First-principles data

bare AlN(10-10), etch step *NH + HCl(g) → Cl (on 1 Al) + *NH-H (HCl splitting its H-Cl bond; once the site has reacted with 1 HCl), 0.93 nm² cell by r²SCAN+rVV10 (remark: not checked against measurements) → energy barrier from the adsorbed reactants to the transition state 0.23 eV, transition state energy ETS referenced to the free reactants -0.38 eV, backward activation energy Ea,b 1.94 eV
distorted cubic TaN(100), bare, with adsorbed Cl2, coverage 0.65 per nm², reacted: split into 2 × Cl (on Ta), 1 Cl-Cl bond opened by vdW-DF2 (remark: the thin slab distorts; the surface is metastable, as it has a lower form) → closest bonding distance of adsorbate Cl to surface Ta 2.38 Å
TiO2 in non-crystalline form, one He atom, transition-state structure in the ring of 5 Ti and 5 O forming one cell's limiting constriction, whose centre lies 1.73 Å from the nearest atom of the undistorted network, shortest contact 2.04 Å from guest He to host O by r²SCAN+rVV10 (remark: a learned potential made the glass) → atoms-in-molecules (AIM) charge on helium -0.04 e, displacement of the most displaced atom of the amorphous host 0.31 Å, E_strain (glass) 0.34 eV
gaseous AuCl(CNMe), name: chloro(methyl isocyanide)gold by r²SCAN-D4//ωB97X-D3(BJ) (remark: not checked against measurements) → vertical ionization energy 9.22 eV, IP_ad 9.21 eV, adiabatic EA 0.73 eV, vertical detachment energy of the anion 2.03 eV
peroxide O-O dimer (self-trapped holes, defect charge +2) in amorphous In-Ga-O (3:1 In:Ga), averaged over sites at the valence band maximum, Fermi level at the CBM, relative to the defect-free film by HSE06 (remark: a learned potential made the glass; not checked against measurements, and a related check on crystals missed) → energy required to form the defect in charge state +2 2.32 eV
amorphous Si36N22C28H54 (SiCN:H, [H] = 39 at.%), reaction Si-H + H2S → Si-SH + H2 of one molecule with one Si-H bond, at one 1.5 Å bond picked for a low product, with the attacked Si bonded to 1 H, 1 N and 2 C, and the leaving H to 1 Si, at the transition state by r²SCAN+rVV10 (remark: the glass is a bond-switching model) → net charge on the attacked Si by Bader partitioning 2.76 e, partial charge (Bader) on the leaving H -0.43 e, q_Bader(S of the molecule) -0.41 e, Bader charge on the transferred H atom 0.20 e
H transfer from adsorbed H2O to adsorbed acac, giving Hacac* + OH*, on Ru(0001), Hacac: acetylacetone (enol), acac: acetylacetonate by RPBE//rev-vdW-DF2 (remark: not checked against measurements) → surface reaction energy ΔE, each adsorbate in its own cell 0.20 eV
wurtzite Zn0.67Mg0.33O with Ce on 2.08% of the cation sites and compensating vacancies on 2.08% of the cation sites, stress-free, one quasi-random Zn30Mg16CeO48 cell by LDA (remark: not checked against measurements) → piezoelectrically stiffened longitudinal sound velocity along the c axis 6.71 km/s